DFT results

When the aqueous oxidation of the Si-Si bond of SiH-Si under the dimer of a nine-atom cage cut from Si(100) and capped with H (a cluster model of silicon) by HO2⁻ (reactants plus 3 explicit H2O, etchant conc. 1 M, multistep oxidative route) is calculated with r2SCAN-D4/SMD//B3LYP-D4 (remark: this method missed its lab check), the free energy of the pre-reaction complex with respect to the isolated reactants at 25 °C is 16.5 kJ/mol, the Gibbs free energy of the intermediate (bond intact) relative to the separated reactants at 25 °C is 5.7 kJ/mol, the TS2 free energy at 25 °C referenced to infinitely separated reactants (Si-O bond making, Si-Si and O-O bond breaking) is 7.7 kJ/mol and the Gibbs energy ΔG of the post-reactive complex relative to the reactants at infinite separation (25 °C) is -478.0 kJ/mol.

When the aqueous cleavage of the Si-N bond of Si(NH2)F2-NH2 (a cluster model of silicon nitride) by acid hydrolysis with H3O⁺ (3 further explicit waters, etchant at 1 mol/L, associative path) is calculated with r2SCAN-D4/SMD//B3LYP-D4 (remark: this method missed its lab check), the free energy of the pre-reaction complex with respect to the isolated reactants at 25 °C is 25.6 kJ/mol, the ΔG for forming the first intermediate, an adduct, from the separate reactants at 25 °C is -21.7 kJ/mol, the ΔG‡(TS2, H transfer) measured from the separated reactants at 25 °C is -27.1 kJ/mol, the relative Gibbs energy of the adduct INT2 (25 °C, separated reactants as zero) is -33.4 kJ/mol, the Gibbs free energy of the third intermediate (adduct) relative to the separated reactants at 25 °C is -34.4 kJ/mol and the ΔG of adduct intermediate IM4 with respect to the separate reactants at 25 °C is -74.9 kJ/mol.

When the reaction of the F⁻ anion with Hf(OH)<sub>3</sub>–OHf(OH)<sub>3</sub> (model compound for HfO<sub>2</sub>) that cleaves the Hf–O linkage in water (1 further explicit water, etchant at 1 mol/L, a path on which the metal first binds the new group) is calculated with ωB97M-V/C-PCM//B3LYP-D4 (remark: this method missed its lab check; includes the metal's uptake of water; the metal may hold too few waters; with so few waters the separated reactants lie too high, so the etchant seems too reactive; forms with a further bridge, which can be much lower, were left out), the free energy of the pre-reaction complex with respect to the isolated reactants at 25 °C is -55.5 kJ/mol, the ΔG‡(TS1) vs. separated reactants (Hf–F formation, 25 °C) is -65.1 kJ/mol, the ΔG(INT1) at 25 °C relative to separated reactants (scissile bond intact, incoming non-water ligand coordinated to the metal) is -148.8 kJ/mol, the ΔG‡(TS2, H transfer) measured from the separated reactants at 25 °C is -87.1 kJ/mol, the ΔG of the second intermediate vs. separated reactants (bond intact, new ligand other than H2O on the metal, 25 °C) is -141.6 kJ/mol and the Gibbs energy ΔG of the Hf–O bond-breaking transition state TS3 at 25 °C referenced to infinitely separated reactants is -71.4 kJ/mol.

When the aqueous cleavage of the Si-O bond of Si(OH)3-OSiH3 (a cluster model of SiO2) by OH⁻ (1 further explicit water, etchant at 1 mol/L, associative path) is calculated with PBE0-D3(BJ)/SMD//B3LYP-D4 (remark: this method missed its lab check; with so few waters the separated reactants lie too high, so the etchant seems too reactive), the free energy of the pre-reaction complex with respect to the isolated reactants at 25 °C is -33.3 kJ/mol, the ΔG‡(TS1) vs. separated reactants (Si–O formation + H transfer, 25 °C) is 20.5 kJ/mol, the free energy of the adduct intermediate relative to the isolated reactants at 25 °C is -18.7 kJ/mol, the Gibbs free energy of TS2 (Si–O bond cleavage) relative to the separated reactants at 25 °C is 3.1 kJ/mol and the Gibbs energy ΔG of the post-reactive complex relative to the reactants at infinite separation (25 °C) is -37.9 kJ/mol.